Computed values

r²SCAN ΔSCF on r²SCAN+rVV10 geometries gives a surface Cu atom (bonded to 9 Cu, and to Br of the adsorbate; 0.1 Å above the adsorbate-free surface's top heavy atom; one of 6 alike) beside reacted GaBr3 (split into BrGa (on Cu) and 2 × Br (on Cu)) on bare Cu(111) (coverage 1.14 per nm²) (remark: its lab check passed, but had no case like this; other products may be lower) a Cu 2p3/2 core-level binding energy relative to EF (calibrated against one experimental peak) of 932.59 eV, a Cu 2p3/2 CLS relative to the substrate component of -0.21 eV, a Cu 2p3/2 initial-state shift vs. the substrate line of -0.34 eV and a final-state contribution to the Cu 2p3/2 core-level shift relative to the substrate peak of 0.13 eV.